Computed values

formula & space group & functional & remark & formation enthalpy [eV per atom] & experiment \\
\hline
BaSrPb2O6 & P4/mmm & r²SCAN & doubtful: it includes the strain energy of another functional's geometry & -1.89 & - \\
CaSnO2S & P4/mmm & r²SCAN & doubtful: it includes the strain energy of another functional's geometry & -1.79 & - \\
Hf$_2$N$_2$S & P6$_3$/mmc, #194 & GGA-PBE & - & -1.77 & - \\
rhombohedral germanium(II) selenide & R3m, #160 & rev-vdW-DF2 & - & -0.27 & GeSe (Pnma): formation enthalpy = -50.3 kJ/mol (298.15 K) \\
FePt2Ni & P3m1 & r²SCAN & - & -0.09 & - \\
Co$_2$OTe & P2$_1$/m, #11 & LAK & doubtful: it includes the strain energy of another functional's geometry & -0.21 & - \\
La$_2$YLuO$_6$ & P3m1, #156 & MACE-MPA-0+D3(BJ) (machine-learned potential) & - & -3.69 & - \\
Re$_3$MoO$_{12}$ & Im-3m, #229 & r²SCAN & doubtful: it includes the strain energy of another functional's geometry & -1.76 & - \\